Simulation summary

At the r2SCAN level, the (100) surface of CaBaSi [Pnma] (film thickness 12.7 Å) shows an ionization energy of 3.65 eV. According to r2SCAN+SOC, Fe₁₁Si₅ [Pm3̄m] has a density of electronic states g(E) within roughly 0.4 eV on either side of the Fermi level of 0.723 states/eV per atom, a highest spin moment of any atom of 2.790 Bohr magnetons and a max. abs. orbital moment on a single atom of 0.036 Bohr magnetons. At the LDA level, neutral antisite zinc on the antimony sublattice (4-fold site) in Zn₂Cu₂Ca₃Sb₄ [P3̄m1] (44-atom supercell, referenced to the pure elements) (remark: doubtful: it includes the strain energy of another functional's geometry) shows a formation enthalpy of 1.66 eV. At the LDA level, Si substituting for Sn in stannite Cu2HgSnSe4 [I-42m] (1 in 5) (remark: doubtful: it includes the strain energy of another functional's geometry) shows an energy of substitution of -0.14 eV. At the vdW-DF2 level, the (100) surface of AgInS2 [Pna21] (3.5 Å film) shows an ionization energy of 6.10 eV. According to MS1, the (100) surface of LaRh2SbAs [P4/nmm] (4.4 Å film) has a density of electronic states g(E) within roughly 0.2 eV on either side of the Fermi level of 0.493 states/eV per atom. According to r2SCAN, Al₂PbSrO₆ [Fm3̄m] (remark: doubtful: the cell and its end members may not have kept one structure) has a mixing energy relative to SrAlO₃ and PbAlO₃ in the Pm3̄m structure of -8.804 meV atom⁻¹. At the r2SCAN+SOC level, aluminum replacing magnesium in In₃Hf₂Mg [Cmmm] (1-in-6 replacement) (remark: doubtful: it includes the strain energy of another functional's geometry) shows an energy of substitution of 0.16 eV.